Formula	Case	Functional	Remark	log10 of the pseudo-first-order rate constant in s⁻¹ at 100 Pa of co-reactant and 200 °C	log10 of the pseudo-first-order rate constant in s⁻¹ at 100 Pa of co-reactant and 300 °C	log10 of the pseudo-first-order rate constant in s⁻¹ at 100 Pa of co-reactant and 400 °C
gas-phase reaction Hf(MeCp)2Me(OMe) + H2O → Hf(MeCp)Me(OH)(OMe) + MeCpH	-	transition-state theory on CCSD(T)//PBE0-D3(BJ)	not checked against measurements; the barrier from the reactants' complex may be much higher	-7.2	-5.5	-4.4
gas-phase reaction GaBr3 + NH3 → GaBr2(NH2) + HBr	-	transition-state theory on ωB97M(2)//ωB97M-V	not checked against measurements; the saddle lies below the separated products; the barrier from the reactants' complex may be much higher	-3.1	-2.0	-1.3
gas-phase reaction Pd(hfac)2 + H2 → PdH(hfac) + Hhfac	hfac: hexafluoroacetylacetonato	transition-state theory on PBE0-D3(BJ)//ωB97M-V	not checked against measurements; the saddle lies below the separated products; oxidative addition wasn't searched	-4.1	-2.5	-1.4
the gas-phase reaction ZrI4 + H2S → ZrI3(SH) + HI	-	transition-state theory on ωB97M-V//PBE0-D3(BJ)	not checked against measurements; the barrier from the reactants' complex may be much higher	-4.3	-2.9	-1.9
gas-phase reaction PF3 + NH3 → PF2(NH2) + HF	-	transition-state theory on r2SCAN-D4//PBE0-D3(BJ)	not checked against measurements; the barrier from the reactants' complex may be much higher	-8.2	-6.2	-4.9
the gas-phase reaction SiEt4 + NH3 → SiEt3(NH2) + C2H6	-	transition-state theory on ωB97M-V//PBE0-D3(BJ)	not checked against measurements; the barrier from the reactants' complex may be much higher	-22.2	-17.8	-14.7
gas-phase reaction MnCp2 + NH3 → MnCp(NH2) + CpH	-	transition-state theory on r2SCAN-D4//PBE0-D3(BJ)	not checked against measurements; the saddle lies below the separated products; a ground state's spin is unsure; the barrier from the reactants' complex may be much higher	-4.0	-3.0	-2.2
gas-phase reaction GaBr3 + HF → GaFBr2 + HBr	-	transition-state theory on ωB97M(2)//PBE0-D3(BJ)	not checked against measurements; the saddle lies below the separated products; the barrier from the reactants' complex may be much higher	0.4	0.9	1.3